An In atom (bonded to 6 O; 2.41 Å from the defect) at an O vacancy holding one H (charge -1; as H on metal; the missing O was bonded to 3 In and 1 Ga; nearest metals Ga at 2.0 Å, In at 2.3 Å, In at 2.3 Å, In at 2.4 Å and Ga at 2.8 Å) in amorphous In-Ga-Zn oxide (In:Ga:Zn = 2:3:1) was studied in LAK on r2SCAN geometries (remark: such values missed their lab check, which had only other elements; a learned potential made the glass; it may ionize in a larger cell; metals trap two of the electrons, and in HSE06 such forms are almost never as stable as charge +1; includes a lasting rearrangement of the glass), where its ¹¹⁵In quadrupole coupling C_Q (eQV_zz/h) equals 258 MHz.
An In atom (bonded to 5 O; 2.70 Å from the defect) at an O vacancy holding two H (charge +2; as one H on metal and a hydroxyl; the missing O was bonded to 2 In and 2 Zn; nearest metals In at 1.9 Å, Zn at 2.1 Å, Zn at 2.2 Å, In at 2.6 Å and Zn at 3.7 Å) in amorphous In-Ga-Zn oxide (In:Ga:Zn = 5:1:3) was studied in HSE06 on r2SCAN geometries (remark: such values missed their lab check, which had only other elements; a learned potential made the glass), where its ¹¹⁵In quadrupole coupling C_Q (eQV_zz/h) equals 266 MHz.
An In atom (bonded to 4 O at 2.04 to 2.12 Å) (the lower in coupling of 2 such) in In$_{2}$O$_{3}$ with an amorphous structure (defect-free, quenched sample 7) was studied in HSE06 on r2SCAN geometries (remark: such values missed their lab check, which had only other elements; a learned potential made the glass), where its ¹¹⁵In quadrupole coupling C_Q (eQV_zz/h) equals 171 MHz.
Within HSE06 on r2SCAN geometries, an In atom (bonded to 6 O at 2.10 to 2.40 Å) in In-Ga-O in the amorphous phase (In:Ga at. ratio 1:1) (defect-free, quenched sample 7) (remark: such values missed their lab check, which had only other elements; a learned potential made the glass) is found to have a ¹¹⁵In quadrupole coupling C_Q (eQV_zz/h) of -151 MHz.
An In atom (with a share of the trapped electrons; neighbours O at 2.13, 2.14, 2.15 and 2.45 Å; nearest metal Zn at 2.76 Å; 1.9 Å from the defect) at an O vacancy (charge 0; the missing O was bonded to 1 In and 2 Zn; nearest metals Zn at 1.4 Å, Zn at 1.7 Å, In at 1.9 Å, Zn at 3.4 Å and Zn at 3.5 Å) in In-Zn-O in the amorphous phase (In:Zn at. ratio 1:1) was studied in r²SCAN (remark: such values missed their lab check, which had only other elements; a learned potential made the glass), where its ¹¹⁵In quadrupole coupling C_Q (eQV_zz/h) equals 87 MHz and its η$_{Q}$ equals 0.67.
An In atom (bonded to 5 O; 2.84 Å from the defect) at an O vacancy holding two H (charge +2; as one H on metal and a hydroxyl; the missing O was bonded to 2 In and 2 Zn; nearest metals In at 2.1 Å, In at 2.1 Å, Zn at 2.2 Å, Zn at 2.5 Å and Ga at 3.4 Å) in a-InGaZnO$_{4}$ (cooling rate 3 K/ps) was studied in HSE06 on r2SCAN geometries (remark: such values missed their lab check, which had only other elements; a learned potential made the glass), where its ¹¹⁵In quadrupole coupling C_Q (eQV_zz/h) equals 278 MHz.
An In atom (bonded to 5 O; 3.31 Å from the defect) at an O vacancy holding two H (charge +2; as one H on metal and a hydroxyl; the missing O was bonded to 2 In and 1 Zn; nearest metals Zn at 1.8 Å, In at 2.2 Å, In at 2.5 Å, In at 3.4 Å and In at 3.4 Å) in In-Zn-O in the amorphous phase (In:Zn at. ratio 5:1) was studied in LAK on r2SCAN geometries (remark: such values missed their lab check, which had only other elements; a learned potential made the glass; the sign means little, as η is near 1), where its ¹¹⁵In quadrupole coupling C_Q (eQV_zz/h) equals -180 MHz.
An In atom (bonded to 5 O; 3.56 Å from the defect) at an O vacancy holding one H (charge +1; as H on metal; the missing O was bonded to 3 In; nearest metals In at 1.7 Å, In at 2.0 Å, In at 3.3 Å, Zn at 3.5 Å and In at 3.6 Å) in In-Zn-O in the amorphous phase (In:Zn at. ratio 2:1) was studied in r²SCAN (remark: such values missed their lab check, which had only other elements; a learned potential made the glass; includes a lasting rearrangement of the glass; the sign means little, as η is near 1), where its ¹¹⁵In quadrupole coupling C_Q (eQV_zz/h) equals 158 MHz and its η$_{Q}$ equals 0.96.